Simulation summary

Compound  Space group  System  Functional  Result
ScVB4  P6/mmm  (11-20) surface, 6.0 Å film  HSE06 hybrid DFT  DOS near E_F (about ±0.2 eV) 0.292 states/eV per atom
BiSF  P3m1  sheet, 3 layers  DFT-LDA  cleavage energy E_cl 0.5 J m-2